calcium silver rhodium hydride (CaAgRhH6) (F-43m, No. 216) was studied in PBEsol+SOC (remark: doubtful: it includes the strain energy of another functional's geometry), where its E_form equals -0.36 eV/atom. Within SOGGA, strontium silver arsenide (Sr4AgAs) (P2/m, No. 10) (remark: doubtful: it includes the strain energy of another functional's geometry) is found to have an E_form of -0.39 eV/atom. Within r2SCAN meta-GGA, CaScTiPt2 intermetallic (I-4m2, No. 119) is found to have an E_form of -0.97 eV/atom. Within mBEEF, lanthanum zinc germanide (La2ZnGe) (Fm-3m, No. 225) is found to have an E_form of -0.55 eV/atom. B2BaLuO6 (R-3, No. 148) was studied in OFR2, where its E_form equals -2.76 eV/atom. ordered In0.5Ga0.5AlO3 (R3m, No. 160) was studied in r²SCAN+D3(BJ), where its E_form equals -2.55 eV/atom. Within r2SCAN meta-GGA, cesium niobium chloride (CsNbCl6) (R-3, No. 148) is found to have an E_form of -1.78 eV/atom. scandium nickel antimonide (Sc2NiSb) (Amm2, No. 38) was studied in r²SCAN+rVV10, where its E_form equals -0.74 eV/atom. Al2CuLiSeTe3 (P1, No. 1) was studied in HSE06 hybrid DFT, where its E_form equals -0.76 eV/atom. calcium gold aluminum silicide (Ca3AuAl3Si2) (P-62m, No. 189) was studied in HSE06 hybrid DFT (remark: doubtful: it includes the strain energy of another functional's geometry), where its E_form equals -0.56 eV/atom. Y2PtCu (Fm-3m) was studied in mBEEF, where its E_form equals -0.84 eV/atom. L12 Ni3Pd was studied in SevenNet-0 (machine-learned potential), where its E_form equals 0.07 eV/atom. V2Pd intermetallic (Fmmm, No. 69) was studied in r²SCAN+SOC, where its E_form equals -0.16 eV/atom. Within SevenNet-l3i5 (machine-learned potential), LiORb5STe (P4mm, No. 99) is found to have an E_form of -1.05 eV/atom. Within SOGGA, Ba2Mn3As2O2 (I-4m2) is found to have an E_form of -1.28 eV/atom. LaPtGa3 (I4mm) was studied in AM05, where its E_form equals -0.85 eV/atom. Zr4HfRu intermetallic (P4/mmm, No. 123) was studied in DFT-LDA, where its E_form equals -0.20 eV/atom. barium iridium phosphide (BaIr2P2) (I4/mmm, No. 139) was studied in DFT (PBEsol), where its E_form equals -0.90 eV/atom. Within DFT (PBEsol), MoRu3RhAl3 intermetallic (Amm2, No. 38) is found to have an E_form of -0.60 eV/atom. InGaAlP3 (Cmc21) was studied in PET-MAD-S 1.6 (machine-learned potential), where its E_form equals -0.52 eV/atom. ordered Mg0.5Cd0.5Se (R3m, No. 160) was studied in SOGGA, where its E_form equals -0.82 eV/atom. hafnium tin selenide (HfSn2Se6) (C2/m, No. 12) was studied in SCAN+rVV10, where its E_form equals -0.69 eV/atom. Li2Mg (Cmcm) was studied in r2SCAN meta-GGA, where its E_form equals -0.03 eV/atom. copper gold aluminum sulfide (CuAuAl2S4) (I-4, No. 82) was studied in PET-MAD-S 1.6 (machine-learned potential), where its E_form equals -0.85 eV/atom. BiPTl2 (I-42d, No. 122) was studied in r2SCAN meta-GGA, where its E_form equals 0.18 eV/atom. copper zirconium titanium nitride (Cu3Zr2TiN6) (C2/m, No. 12) was studied in AM05 (remark: doubtful: it includes the strain energy of another functional's geometry), where its E_form equals -0.67 eV/atom. Within DFT-LDA, Zr2Pd3Ag intermetallic (P4mm, No. 99) is found to have an E_form of -0.66 eV/atom. Within r2SCAN meta-GGA, NaMg4Sb3 (R-3m) is found to have an E_form of -0.55 eV/atom. Au2AgZn intermetallic (C2/m, No. 12) was studied in HSE06 hybrid DFT, where its E_form equals -0.14 eV/atom. Au2InGaSe2Te2 (C2) was studied in r²SCAN+rVV10, where its E_form equals -0.27 eV/atom. Zn2SnSiP4 (I-4) was studied in BLYP, where its E_form equals -0.28 eV/atom. GaSb2O4Br (P4/mmm) was studied in HSE06 hybrid DFT, where its E_form equals -1.25 eV/atom.